DFT results

HSE06 hybrid DFT gives a Fe_i center in β-Si3N4 [P6_3/m, #176] (0 charge state, S = 1, near-S6 symmetry) an integrated spin density summed over all Fe sites of 2.27 electrons, an integrated spin density summed over all N sites of -0.12 electrons and an integrated spin density summed over all Si sites of -0.15 electrons.
PBEsol on HSE06 geometries predicts that a Fe_i center in diamond cubic Si [Fd-3m, #227] (q = +1, S = 3/2, approximately C_3v symmetry) has an integrated spin density summed over all Fe sites of 2.06 electrons and an integrated spin density summed over all Si sites of 0.94 electrons.
HSE06 hybrid DFT gives a Vac_N-Fe_Ga pair in wurtzite GaN [P6_3mc, #186] (net charge +1, electron spin 5/2, roughly Cs local symmetry) an integrated spin density summed over all Fe sites of 4.08 electrons, an integrated spin density summed over all Ga sites of 0.23 electrons and an integrated spin density summed over all N sites of 0.69 electrons.
r2SCAN on HSE06 geometries gives a Fe_Ti center in rutile TiO2 [P4_2/mnm, #136] (+2 charge state, spin-2, near-Cs symmetry) an integrated spin density summed over all Fe sites of 2.33 electrons, an integrated spin density summed over all O sites of 1.74 electrons and an integrated spin density summed over all Ti sites of -0.07 electrons.
r2SCAN on HSE06 geometries predicts that a Fe_Zr center in m-ZrO2 (defect charge -1, electron spin 5/2, point symmetry ~C1) has an integrated spin density summed over all Fe sites of 4.19 electrons, an integrated spin density summed over all O sites of 0.76 electrons and an integrated spin density summed over all Zr sites of 0.04 electrons.
DD-PBE0 on HSE06 geometries gives interstitial Fe in monoclinic HfO2 [P21/c] (charge +1, spin 3/2, about Ci symmetry) an integrated spin density summed over all Fe sites of 2.92 electrons, an integrated spin density summed over all Hf sites of -0.11 electrons and an integrated spin density summed over all O sites of 0.19 electrons.
PBEsol on HSE06 geometries predicts that Fe on In's site in bixbyite In2O3 [Ia-3] (charge +1, spin 2, on the In site with 6 O at a mean 2.19 Å, about C2 symmetry) has an integrated spin density summed over all Fe sites of 3.28 electrons, an integrated spin density summed over all In sites of 0.05 electrons and an integrated spin density summed over all O sites of 0.66 electrons.
r2SCAN on HSE06 geometries predicts that Fe on Si's site in α-quartz SiO2 [P3221] (charge -2, spin 2, about C2 symmetry) has an integrated spin density summed over all Fe sites of 3.65 electrons, an integrated spin density summed over all O sites of 0.32 electrons and an integrated spin density summed over all Si sites of 0.04 electrons.
r2SCAN on HSE06 geometries predicts that a Fe_Si center in Si2N2O [Cmc2_1, #36] (-2 charge state, S = 2, near-C1 symmetry) has an integrated spin density summed over all Fe sites of 3.54 electrons, an integrated spin density summed over all N sites of 0.26 electrons, an integrated spin density summed over all O sites of 0.12 electrons and an integrated spin density summed over all Si sites of 0.07 electrons.
DD-PBE0 on HSE06 geometries predicts that Fe on Ga's site in β-Ga2O3 [C2/m] (charge +1, spin 2, on the Ga site with 6 O at a mean 2.00 Å, about C1 symmetry) (remark: the ground state is unsure) has an integrated spin density summed over all Fe sites of 3.66 electrons, an integrated spin density summed over all Ga sites of 0.04 electrons and an integrated spin density summed over all O sites of 0.30 electrons.
DD-PBE0 on HSE06 geometries gives a Fe_i center in zinc-blende SiGe (an ordered alloy, charge 0, spin 1, about Td symmetry) an integrated spin density summed over all Fe sites of 2.10 electrons, an integrated spin density summed over all Ge sites of -0.17 electrons and an integrated spin density summed over all Si sites of 0.07 electrons.
DD-PBE0 on HSE06 geometries gives Fe on Ga's site in InGaZnO4 [P2/m] (Ga and Zn ordered in rows, charge 0, spin 5/2, about Cs symmetry) an integrated spin density summed over all Fe sites of 4.25 electrons, an integrated spin density summed over all Ga sites of 0.01 electrons, an integrated spin density summed over all In sites of 0.01 electrons, an integrated spin density summed over all O sites of 0.70 electrons and an integrated spin density summed over all Zn sites of 0.03 electrons.